Simulation summary

Compound  Case  Theory  Remark  Result
an O vacancy near the interface of SiO2 on the polar faces of 4H-SiC  1.7 Å into the amorphous SiO2 from interface 2, the C face, (000-1), of 4H-SiC against SiO2, at a site bonded to 2 Si  TASK  one site in one model; involves a charge that breaks a bond of the interface's own; the same calculation in HSE06 missed its lab check  effective correlation energy U_eff at charge state 0 1.54 eV; effective correlation energy U_eff at charge state -1 1.59 eV
amorphous indium gallium zinc oxide with an atomic ratio of In:Ga:Zn = 4:1:1  O atom (neighbours In at 2.11 Å (which has 4 O), In at 2.11 Å (5 O), In at 2.24 Å (5 O); 2.19 Å from the defect) at an O vacancy with one H 3.5 Å away (charge 0; as H on metal; the missing O was bonded to 2 In, 1 Ga and 1 Zn; the metals nearest to the vacant site are Zn at 1.9 Å, In at 1.9 Å, Zn at 2.7 Å, In at 2.7 Å and In at 3.5 Å)  LAK on r2SCAN geometries  not checked against measurements; a learned potential made the glass; it may ionize in a larger cell; this form is never the stable one in HSE06  oxygen-17 isotropic hyperfine coupling (HFC) -60.0 MHz; smallest-magnitude principal component of the oxygen-17 hyperfine interaction -42.8 MHz; principal ¹⁷O hyperfine coupling constant of intermediate magnitude -43.4 MHz; ¹⁷O hyperfine principal value (largest in magnitude) -93.9 MHz